{"compound": "tetragonal Ta₄Mo (100) surface", "space_group": "I4/m, #87", "system": "7.3 Å slab", "method": "HSE", "remark": "doubtful: it includes the strain energy of another functional's geometry", "E_surf [J/m²]": 3.18}
{"compound": "monoclinic MgY₂Te₄ (110) surface", "space_group": "C2/m, #12", "system": "12.2 Å slab", "method": "GGA-PBEsol", "E_surf [J/m²]": 0.55}
{"compound": "orthorhombic Ta₃Mo (010) surface", "space_group": "Immm, #71", "system": "6.9 Å slab", "method": "HSE", "remark": "doubtful: it includes the strain energy of another functional's geometry", "E_surf [J/m²]": 2.89}
{"compound": "NiAu2", "space_group": "C2/m", "system": "(001) surface, 13.4 Å film", "method": "HISS", "remark": "doubtful: it includes the strain energy of another functional's geometry", "E_surf [J/m²]": 0.92}
{"compound": "monoclinic Ca₃Zn₂Ge₄ (010) surface", "space_group": "C2/m, #12", "system": "8.4 Å slab", "method": "GGA-PBEsol", "E_surf [J/m²]": 0.90}
{"compound": "tetragonal La₅In₃ (101) surface", "space_group": "I4/mcm, #140", "system": "8.3 Å slab", "method": "HISS", "remark": "doubtful: it includes the strain energy of another functional's geometry", "E_surf [J/m²]": 0.88}
{"compound": "beta-NaFeO2-type magnesium tin nitride (100) surface", "system": "14.8 Å slab", "method": "DFT-LDA", "remark": "doubtful: it includes the strain energy of another functional's geometry", "E_surf [J/m²]": 1.90}
{"compound": "monoclinic V₅Pd₇ (100) surface", "space_group": "C2/m, #12", "system": "8.1 Å slab", "method": "r²SCAN", "remark": "doubtful: the cells may be in different spin or electronic states, so their differences needn't come from the stated change", "E_surf [J/m²]": 2.24}